First-principles data

formula & space group & system & theory & remark & workfunction [eV] \\
\hline
In$_{2}$Te & - & thin (100)-oriented layer, approx. thickness 9 Å, Ag instead of the outermost In & HSEsol & - & 4.85 \\
orthorhombic Ti$_{5}$WGe$_{2}$Si$_{2}$ & Cmmm & (010)-oriented surface, 8.7 Å thick layer & optB88-vdW & - & 3.88 \\
tetragonal WRu$_{3}$Si$_{2}$ & P4/mmm & (101)-oriented surface, 11.0 Å thick layer & DFT-r2SCAN & - & 4.33 \\
orthorhombic VCr$_{5}$ & Cmmm & (010)-oriented surface, 12.0 Å thick layer & r²SCAN+rVV10 & - & 4.93 \\
tetragonal Zr$_{3}$Au & P4/mmm & (110)-oriented surface, 11.3 Å thick layer & MS-B86bl & - & 3.65 \\
hexagonal LaNi$_{2}$Ga & P6$_{3}$/mmc & (10$\bar{1}$0)-oriented surface, 10.8 Å thick layer & DFT-r2SCAN & - & 3.40 \\
tetragonal Co$_{8}$Al & I4/mmm & (001)-oriented surface, 5.2 Å thick layer & DFT-r2SCAN & - & 4.36 \\
orthorhombic NiTi & Pnma & (010)-oriented surface, 6.1 Å thick layer & DFT (LDA) & - & 4.11 \\
tetragonal HfZr$_{3}$NbN$_{5}$ & I4mm & (110)-oriented surface, 6.8 Å thick layer & DFT-r2SCAN & - & 2.20 \\
tetragonal TiNi$_{8}$ & I4/mmm & (101)-oriented surface, 12.7 Å thick layer & DFT-r2SCAN & - & 4.62 \\
In$_{2}$GaTeSe$_{2}$ & - & point defect V$_\text{Ga}^{×}$ (next to 1 In and 3 Te) in a sheet, simulation box of 36 atoms & DFT-PBEsol & doubtful & 5.38 \\
cubic Rh$_{4}$InSe$_{8}$ & F$\bar{4}$3m & (001)-oriented surface, 15.8 Å thick layer & DFT-r2SCAN & - & 5.42 \\
Ca2Cu3Zn & P63/mmc & (10-10) surface, 9.2 Å film & r²SCAN+rVV10 & - & 2.72 \\
tetragonal WRu$_{2}$Si & P4/mmm & (110)-oriented surface, 8.1 Å thick layer & HSEsol+SOC & - & 4.84 \\
TaWN2 & Cmc21 & (110) surface, 8.1 Å film & BEEF-vdW & - & 4.15 \\
rhombohedral Co$_{4}$NiAl$_{3}$ & R3m & (11$\bar{2}$0)-oriented surface, 6.5 Å thick layer & DFT-PBEsol & - & 4.31 \\
cubic Li$_{2}$PtAl & F$\bar{4}$3m & (110)-oriented surface, 10.6 Å thick layer & DFT-r2SCAN & - & 3.79 \\
tetragonal Ru$_{2}$IrCuAl$_{2}$ & P4/mmm & (101)-oriented surface, 8.4 Å thick layer & DFT (LDA) & - & 4.56 \\
orthorhombic Nb$_{5}$Ru$_{6}$Pd & Immm & (010)-oriented surface, 10.1 Å thick layer & DFT-HSE06 & - & 3.89 \\
orthorhombic LaYNiCu & Amm2 & (010)-oriented surface, 11.3 Å thick layer & DFT-PBEsol & - & 3.21 \\
monoclinic Au$_{6}$Ag$_{2}$Zn$_{3}$ & C2/m & (100)-oriented surface, 9.2 Å thick layer & r²SCAN+SOC & - & 4.63 \\
monoclinic Au$_{3}$Sn$_{2}$Bi & P2$_{1}$/m & (010)-oriented surface, 8.4 Å thick layer & DFT-PBEsol & - & 4.22 \\
trigonal HgSbAs & P3m1 & (11$\bar{2}$0)-oriented surface, 15.8 Å thick layer & DFT-r2SCAN & - & 4.24 \\
niobium & - & thin (111)-oriented layer, approx. thickness 11 Å, W instead of the outermost Nb & DFT-r2SCAN & - & 5.08 \\